With r2SCAN-D4//PBE0-D3(BJ), we obtain for the gas-phase reaction ZrCp(NMe2)3 → ZrCpH(NMe2)2 + MeN=CH2 (remark: not checked against measurements) an enthalpy change of the reaction at 298 K of 183.7 kJ/mol.

Calculations on the gas-phase reaction V(NEtMe)4 + NH3 → V(NH2)(NEtMe)3 + HNEtMe with r2SCAN-D4//PBE0-D3(BJ) (remark: not checked against measurements) yield an enthalpy change of the reaction at 298 K of 17.1 kJ/mol.

Calculations on the gas-phase reaction CH3NNH → CH3 + NHN with ωB97M-V//PBE0-D3(BJ) yield a molar reaction enthalpy at 298 K of 218.4 kJ/mol.

Calculations on the gas-phase reaction Al(C2H5)2(EtCp) → Al(cyclo[C(CH2CH2)CHCHCHCH])(C2H5) + C2H6 with r2SCAN+rVV10//PBE0-D3(BJ) (remark: not checked against measurements) yield a molar reaction enthalpy at 298 K of 54.7 kJ/mol.

With PW6B95-D3(BJ)//ωB97X-D3(BJ), we obtain for the gas-phase metathesis TaF₅ + Al(N(CH₃)₂)3 → Ta(N(CH₃)₂)F₄ + Al(N(CH₃)₂)2F (remark: not checked against measurements) a ΔH of reaction at 298 K of -57.3 kJ/mol.

Calculations on the gas-phase reaction Hf(CH3O)(MeCp)2(CH3) + SiH(NH2)3 → HfH(CH3O)(MeCp)2 + Si(CH3)(NH2)3 (second reactant: a molecular model of a hydride on nitride; surface modeled: silicon nitride) with PW6B95-D3(BJ)//ωB97X-D3(BJ) (remark: not checked against measurements) yield a ΔH of reaction at 298 K of -22.8 kJ/mol.

With r2SCAN-D4//PBE0-D3(BJ), we obtain for the gas-phase reaction AlH2(OiPr) → AlH2(OH) + propene (remark: not checked against measurements) an enthalpy change of the reaction at 298 K of 61.2 kJ/mol.

With CCSD(T)//PBE0-D3(BJ), we obtain for the gas-phase reaction Sb(NEt2)3 → Sb(NHEt)(NEt2)2 + C2H4 (remark: not checked against measurements) an enthalpy change of the reaction at 298 K of 73.9 kJ/mol.